Calculated properties

DFT-PBEsol gives Co5SnAs2 (Immm) an atomic volume of 12.8 Å3/atom.
DFT-PBEsol predicts that K7NaO4 (Imm2) has a ΔH_f of -1.04 eV atom⁻¹.
DFT-HSE06 gives MgAl2Se4 (Ima2) (Ima2 order) a total-energy difference E − E(ordered P-42m) of 32.07 meV atom⁻¹.
LAK predicts that Sn5Ge3O8 (P4mm) (remark: doubtful: it includes the strain energy of another functional's geometry) has a ΔH_f of -1.32 eV atom⁻¹.
PET-OMat-S (machine-learned potential) predicts that Fe7Ni2 (P-3m1) (ε_biax = +2.4% in the (0001) plane) has a strain energy per atom of 13.74 meV atom⁻¹ and an avg. in-plane stress (+ = tension) of 7.726 GPa.
rVV10 predicts that Pb3GeSe4 (R-3m) has a G_H of 13.18 GPa, a Hill Young's modulus E_H of 33.99 GPa, a highest Gamma-point phonon wavenumber of the calculated cell of 201.9 1/cm, a total-energy difference E − E(ordered Pm) of -4.970 meV atom⁻¹ and a VRH Poisson's ratio of 0.290.
HSE06+D3 gives Rn (P63/mmc) a compression modulus of 2 GPa.
vdW-DF2 gives InAl3As2P2 (Pm) (in the unit cell of GaAl3As2P2) a hole eff. mass (directional harmonic avg.) of 0.300 m₀.
MACE-MPA-0 (machine-learned potential) gives Sr2MgPb3 (Cm) an atomic volume of 33.4 Å3/atom.
DFT-HSE06 predicts that PbMgSe2 (Pmmn) (+3% shear strain between [010] and [100]) has a computed bandgap of 1.53 eV.
rVV10 predicts that TaNbS4 (P-3m1) has a density of states within about 0.4 eV of the Fermi energy of 0.692 states/eV per atom.
TM predicts that SnGeSTe (Pm) has a computed lowest direct band-gap energy E_dir of 0.722 eV.
DD-r2SCANH+SOC predicts that CuAlS2 (R-3m) has a computed bandgap of 2.88 eV. Experiment gives CuAlS2 (chalcopyrite, I-42d) a band gap of 3.49 eV (direct).
TPSSh predicts that Y3Sc2GaN6 (Pmm2) has a computed bandgap of 1.00 eV.
HLE17 predicts that LaRu2GeSi (I4mm) (ε_biax = +2.25% in the (001) plane) has a density of states within about 0.2 eV of the Fermi energy of 0.569 states/eV per atom.
MACE-MPA-0 (machine-learned potential) predicts that FeCo3Pd (Imm2) has a ΔH_f of 0.05 eV atom⁻¹.
DFT-HSE06 gives Ba2SnGeO6 (P4/mmm) (on the lattice of Ba2SnPbO6) (remark: doubtful) a computed lowest direct band-gap energy E_dir of 0.619 eV.
r2SCANh predicts that Al3Ga3S6TeSe2 (Cm) has a computed lowest direct band-gap energy E_dir of 1.754 eV.
PBEsol+D3(BJ) gives ilmenite-type CaSnO3 (ε_biax = -1.5% in the (0001) plane) a m_e* of 0.37 m₀.
rev-vdW-DF2 gives BTe (Fmm2) (remark: doubtful) a m_e* of 0.30 m₀.
HISS predicts that Ba2Au4InSi3 (P-4m2) has a density of states within about 0.2 eV of the Fermi energy of 0.364 states/eV per atom.
SCAN gives IrCu6 (R-3m) a density of states within about 0.2 eV of the Fermi energy of 0.400 states/eV per atom.
DFT-HSE06 predicts that Sc2AlGaN4 (Pm) (at 20 GPa) has a computed bandgap of 2.82 eV.
DFT-PBEsol gives Sr3Sc2HfO9 (P-3m1) an atomic volume of 13.7 Å3/atom.
PBEsol+D3 gives MgLi2SnS4 (I-42m) (remark: doubtful: it includes the strain energy of another functional's geometry) a ΔH_f of -1.14 eV atom⁻¹.
sX-LDA gives Ti5WMn4 (P4/mmm) (at 4 GPa) a computed bandgap of 0.00 eV.
DFT-PBEsol gives CaS2 (Pna21) a ΔH_f of -1.39 eV atom⁻¹.
r2SCAN0 predicts that CuAg2VS3Se (Cm) has a computed lowest direct band-gap energy E_dir of 2.843 eV.
rSCAN predicts that Sn6Ge5Si (P3m1) has a computed bandgap of 0.00 eV.
MACE-MPA-0 (machine-learned potential) gives Nb3TaRu4 (P4/mmm) (remark: without LO-TO splitting) a highest phonon wavenumber at q = 0 (without LO–TO splitting) of 201 1/cm.
PET-OMat-S (machine-learned potential) gives Hf2NbSn (Cmcm) (remark: without LO-TO splitting) a highest phonon wavenumber at q = 0 (without LO–TO splitting) of 187 1/cm.
r2SCAN+D4 predicts that Al5N3As2 (I4/mmm) (remark: doubtful: it includes the strain energy of another functional's geometry) has a ΔH_f of -0.38 eV atom⁻¹.